interface model of orthorhombic Hf0.5Zr0.5O2(100) on a-SiO2, interstitial H (charge +1; 1.4 Å into the amorphous SiO2 from the interface; nearest its centre are H at 0.0 Å, O at 1.0 Å and O at 2.1 Å) in a stack by PBEsol on HSE06 geometries (remark: atoms' shifts narrowly missed their lab check; one small model of the interface; the alloy is an ordered stand-in) → defect-induced Si 2p BE shift in the initial-state approximation (one atom, 2.9 Å from the defect center) 0.57 eV, defect-induced O 1s BE shift in the initial-state approximation (one atom, 3.0 Å from the defect center) 0.66 eV, defect-induced Si 2p BE shift in the initial-state approximation (one atom, 3.0 Å from the defect center) 0.48 eV, defect-induced Zr 3d BE shift in the initial-state approximation (one atom, 3.0 Å from the defect center) 0.56 eV, defect-induced O 1s BE shift in the initial-state approximation (one atom, 3.1 Å from the defect center) 0.56 eV, initial-state O 1s core-level shift (CLS) in binding energy due to the defect for a single atom at 3.2 Å from its centre (lower in value of 2 inequivalent sites there) 0.26 eV
SiO2 on Si(001) under 1.5% biaxial compression, interstitial H (charge -1; 9.0 Å into the Si from the interface; nearest its centre are H at 0.0 Å, Si at 1.7 Å and Si at 2.4 Å) in a stack by PBEsol on HSE06 geometries (remark: atoms' shifts narrowly missed their lab check; one small model of the interface) → defect-induced Si 2p BE shift in the initial-state approximation (one atom, 4.2 Å from the defect center) -0.48 eV, initial-state contribution to the defect-induced Si 2p binding-energy shift ΔEB, averaged over 2 atoms at a distance of 4.3 Å from the defect center -0.24 eV, initial-state contribution to the defect-induced Si 2p binding-energy shift ΔEB, averaged over 3 atoms at a distance of 4.4 Å from the defect center -0.27 eV
SiO2 on (1-100)-oriented SiC (4H polytype), Si dangling bond (backed by three C) with added F (charge 0; 0.5 Å into the amorphous SiO2 from the interface; nearest its centre are F at 0.8 Å, Si at 0.8 Å and C at 2.2 Å) in a stack by PBEsol on HSE06 geometries (remark: atoms' shifts narrowly missed their lab check; one small model of the interface) → defect-induced Si 2p BE shift in the initial-state approximation (one atom, 0.8 Å from the defect center) 0.66 eV, initial-state contribution to the defect-induced C 1s binding-energy shift ΔEB, averaged over 2 atoms at a distance of 2.2 Å from the defect center 0.03 eV, defect-induced C 1s BE shift in the initial-state approximation (one atom, 2.3 Å from the defect center) 0.04 eV, defect-induced O 1s BE shift in the initial-state approximation (one atom, 3.0 Å from the defect center) -0.06 eV, defect-induced Si 2p BE shift in the initial-state approximation (one atom, 3.0 Å from the defect center) 0.03 eV, initial-state contribution to the defect-induced O 1s binding-energy shift ΔEB, averaged over 3 atoms at a distance of 3.1 Å from the defect center -0.05 eV
Si4O5N2 on Si(001), Si vacancy (charge 0; 0.6 Å into the Si from the interface; nearest its centre are Si at 1.3 Å, O at 1.4 Å and O at 2.1 Å) in a stack by PBEsol on HSE06 geometries (remark: atoms' shifts narrowly missed their lab check; one small model of the interface; atoms move off their sites) → defect-induced Si 2p BE shift in the initial-state approximation (one atom, 1.3 Å from the defect center) 1.71 eV, defect-induced O 1s BE shift in the initial-state approximation (one atom, 1.4 Å from the defect center) 0.43 eV, defect-induced O 1s BE shift in the initial-state approximation (one atom, 2.1 Å from the defect center) 0.10 eV, defect-induced Si 2p BE shift in the initial-state approximation (one atom, 2.4 Å from the defect center) 0.09 eV, defect-induced Si 2p BE shift in the initial-state approximation (one atom, 2.8 Å from the defect center) 0.55 eV, defect-induced Si 2p BE shift in the initial-state approximation (one atom, 3.0 Å from the defect center) 0.44 eV